Computed values

Task: estimate the r²SCAN result for CuSi2BAs4 (I-42m).
Answer: ρ_calc 4.81 g/cm³, E_hull (compound itself excluded from the hull) 47 meV per atom and E_coh per atom 3.93 eV/atom

Q: What does r²SCAN+U give for WMn15O32 (Fmmm) (remark: the magnetic order is undecided)?
A: The largest local moment is 2.76 μ_B, the saturation magnetization is 0.07 T, the magnitude of the spin polarization at the Fermi level is 18 % and the ferromagnetic stabilization energy relative to the lowest competing magnetic order is -5 meV per magnetic atom.